| Compound | Case | Method | Remark | Result |
|---|---|---|---|---|
| clean (110) surface of copper | reaction [C4H9S]* + Hf(NMe2)4 → NMe2* + [C4H9S]Hf(NMe2)3 (Hf(NMe2)4 = tetrakis(dimethylamido)hafnium) at a full inhibitor layer of butanethiol (bound by BuSH → C4H9S* + ½ H2; 5.6 per nm²), A = 1.08 nm² per cell | r²SCAN+rVV10 | not checked against measurements; a structure isn't fully relaxed; a surface atom is drawn up, over an unknown barrier; an inhibitor lifts off the surface, over an unknown barrier; includes a rearrangement of the surface; the top may be a constrained point on the way into the layer | ETS relative to the separated reactants 2.05 eV |
| CH₃CH₂CH(ads) → CH₃CH₂C(ads) + H(ads) on TiN(100) with mixed N/Ti termination | - | harmonic transition-state theory on r²SCAN+rVV10//rev-vdW-DF2 | the same calculation in rev-vdW-DF2 missed its lab check on barriers | log10(k1/s⁻¹), forward step, T = 200 °C 4.0; log10(k1/s⁻¹), forward step, T = 300 °C 5.6; log10(k1/s⁻¹), forward step, T = 400 °C 6.7; lg(k_rev/s⁻¹) at 300 °C, site-normalised, unit coverages 10.0 |